DFT results

BaFe2Se4(100) slab (I4/m), thickness t = 11.5 Å | LDA | near-Fermi-level density of states (DOS, window half-width ≈ 0.2 eV) 1.055 states/eV per atom | near-EF spin polarization 9.30 % | largest on-site spin moment 1.804 Bohr magnetons
In3Te(110) slab (Pnma), thickness t = 8.8 Å | LDA | work function Φ 4.10 eV
AuZn2Ga, (110) film, about 7 Å thick, with hafnium in place of the outermost gold | WC | work function Φ 3.52 eV
CaIn2O4 (Cmcm), F_O defect (next to 2 Ca and 3 In), 1 out of 16 | HSE | calculated largest energy gap near the Fermi level 2.652 eV | calculated gap between the highest occupied and lowest unoccupied levels 0.000 eV [lab value: undoped CaIn2O4 (Pnma): band gap = 3.2 eV (powder, approximate, RuO2-loaded photocatalyst)]
Ta6V7(10-11) slab (R-3m), thickness t = 12.8 Å | r2SCAN+SOC | work function Φ 4.06 eV
NbRh (P2/m), Au substituting for Rh (site 2 of 2), 1 in 12 | HSE | substitutional energy 0.69 eV
monoclinic Ba2BiSbO6(010) slab, thickness t = 9.0 Å | LDA (remark: doubtful: it includes the strain energy of another functional's geometry) | surface energy γ 1.26 J/m^2
NbMoCo8Al2 (P3m1), neutral Mo_Al defect (next to 3 Al, 12 Co and 1 Mo), supercell of 36 atoms | r2SCAN+rVV10 | near-Fermi-level density of states (DOS, window half-width ≈ 0.4 eV) 0.955 states/eV per atom | near-EF spin polarization -39.69 % | largest on-site spin moment 1.843 Bohr magnetons